| Formula | System | Method | Remark | Length of the new F-Cu bond in the product [Å] | Length of the new S-O bond in the product [Å] |
|---|---|---|---|---|---|
| clean CuO(111) | ligand transfer O* + SF4 → O-SF3* + F*, which hands F to a top Cu atom (originally bonded to 3 O), 1.39 nm² cell | r2SCAN+rVV10 | r2SCAN+rVV10 distorts this crystal's cell | 1.97 | 1.79 |